Simulation summary

Compound; Symmetry; System; Functional; Remark; Result
In2O3: In2O3 with 1 Ga, 1 O and 1 H added, and 1 In removed, in charge state +1, structure c2fe80; -; -; our DFT code (PBEsol); -; energy change from the start -0.15 eV
LiYSn(100) slab; F4̄3m, No. 216; -; GGA-PBE; -; surface energy σ 0.75 J/m2
β-zirconium nitride chloride; -; -; r2SCAN+D4; -; "D_calc 4.45 g/cm^3; decomposition energy (negative if stable) -189 meV/atom"
NiRuP; F4̄3m, No. 216; -; r²SCAN; -; volume 12.7 Å^3/atom
{Ca11Lu1}[Sc7Mg1](Si12)O48:Ce; -; -; VASP (PBE); -; "cell constant of the host material (a) 12.322 Å; emission energy 2.413 eV; vibrational broadening at 300 K 220 meV"
CoAl₃O₆; P2, No. 3; -; HSE; -; computed bandgap energy 4.43 eV
InAlS₃; Cc, No. 9; -; DD-r2SCANH with spin-orbit coupling; -; E_g^dir − E_g (DD-r2SCANH) 0.02 eV
YNiBC; P4/nmm; -; r²SCAN; -; formation energy -0.60 eV atom⁻¹
TiTc; Pm3̄m, No. 221; -; GGA-PBE; -; "D_calc 8.09 g/cm^3; decomposition energy (negative if stable) -191 meV/atom; E_coh per atom 6.58 eV atom⁻¹; electronic DOS g(E_F) 0.83 per eV per atom"
ScPb(111) slab; Fm3̄m, No. 225; -; r2SCAN+rVV10; -; surface energy σ 0.82 J/m2
hexagonal La2O3; P-3m1; face: (0 0 1); PET-OMat, on slabs that it relaxed and DFT didn't; -; "average surface energy of the equilibrium crystal shape from slabs relaxed only with a machine-learning potential 0.62 J/m2; surface area contribution of the main facet family to the equilibrium morphology (slabs optimised with an ML potential alone) 76 %; flatness of the equilibrium crystal shape from slabs relaxed only with a machine-learned interatomic potential 1.04; elongation of the equilibrium crystal shape from slabs relaxed only with a machine-learning interatomic potential 1; sphericity of the equilibrium crystal shape (MLIP-only slab relaxation) 0.87; {001} area fraction of the Wulff shape (slabs relaxed by MLIP only) 15 %"
Sn in +3% strained Si(001) in the presence of Cl (Δμ = −0.1 eV); -; -; our DFT code (LDA); -; "surface energy per unit area 0.421 J/m2; surface-clearing potential -1.04 eV; distance in chemical potential to a phase boundary 0.93 eV; segregation energy E_seg -0.112 eV"
antiperovskite Ca₃PN(101) slab; Pnma, No. 62; -; r2SCAN+rVV10; perhaps lowered by a distortion; surface energy σ 1.20 J/m2
scandium tellurate (Sc₂TeO₆); P321, No. 150; -; r²SCAN; -; magnetization M 0.00 Bohr magnetons per atom
L12 Pt₃Pb(110) slab; -; -; GGA-PBE; -; surface energy σ 1.00 J/m2
SrZnF₄; I4₁/a, No. 88; -; DD-r2SCANH with spin-orbit coupling; -; E_g^dir − E_g (DD-r2SCANH) 0.00 eV
SrAl₂H₂(0001) slab; P3̄m1, No. 164; -; r2SCAN+rVV10; -; WF 1.40 eV
ThZrAs; I4/mmm, No. 139; -; r2SCAN+rVV10; -; magnetization M 0.00 Bohr magnetons per atom
Ra₂Pt; Fm3̄m, No. 225; -; r2SCAN+rVV10; -; volume 40.1 Å^3/atom
LaPd2Ga; Pnma; (101) surface; r²SCAN; -; surface energy σ 1.04 J/m2
Zr₅SiSb₃; P6₃/mcm, No. 193; NSP calculation; r²SCAN; -; volume 21.0 Å^3/atom
Sc₃CO₂; I4/mmm, No. 139; -; r²SCAN; -; magnetization M 0.00 Bohr magnetons per atom
Al2O3: α-Al2O3 with 1 C and 1 N added, and 1 Al and 2 O removed, structure 76c841; -; -; r²SCAN; -; energy change from the start -1.05 eV
Ba4Al2Hf2O11; R-3m; -; r²SCAN; -; formation energy -3.41 eV atom⁻¹